DFT results

Calculations on Ga on Ge's site next to a vacancy of Ge in diamond-cubic Ge in Fd-3m (at the measured lattice, charge -2, spin 1/2, about Cs symmetry, nucleus: Ge with 4 Ge at 2.45 to 2.47 Å, 4.3 Å from the atom with the most spin, mean of 2 alike) with hybrid DFT (HSE06) (remark: probably depends on the cell's size; sensitive to the k-mesh; the isotropic part lacks core polarization) yield a ⁷³Ge Fermi contact hyperfine interaction of -7.05 MHz and an anisotropic ⁷³Ge hyperfine coupling constant b (A∥ = a + 2b) of -2.11 MHz.